crystal; system; functional; remark; result
isolated selenium adatom on an unsupported 2H-WS2 monolayer; -; r2SCAN+rVV10 with spin–orbit coupling; such values missed their lab check; "(0/−) defect level above the top of the valence band 2.12 eV; (0/−) defect level below the bottom of the conduction band -0.41 eV; Fermi-level position of the 0/-1 charge-state transition, with the vacuum level as zero -3.60 eV"
diamond-cubic germanium; F_i–V_Ge complex, μ_tot(q = -1) = 2 μB, μ_tot(q = -2) = 1 μB; DFT-r2SCAN; "the spin is unsure; this method missed its lab check"; "(−/2−) defect level above the top of the valence band 0.37 eV; (−/2−) defect level below the bottom of the conduction band 0.08 eV"